Simulation summary

Compound & Case & Functional & Remark & Result \\
\hline
a bilayer of SnSSe (S-Sn-Se from the bottom) on GaSe in AbbA AbC stacking & sites lettered from the bottom, anions in capitals, strained to a common lattice & HSE06-D3(BJ) on r²SCAN+rVV10 geometries & not checked against measurements; sensitive to the layer spacing, which this method didn't relax & ΔE relative to the AbbA BcA configuration 117.54 meV per unit cell \\
bilayer of PtSSe (Se-Pt-S from the bottom) on GaS midway between AbbA BcA and AbbA CaB stacking & stacking written from the bottom layer up, anion sites capitalized, lattice mismatch fully accommodated by strain & DFT (LDA) & not checked against measurements & ΔE relative to the AbbA BcA configuration 11.83 meV per unit cell; interlayer spacing d (between the facing atomic planes) 3.128 Å; electrostatic potential difference (vacuum above minus vacuum below) -792.2 mV \\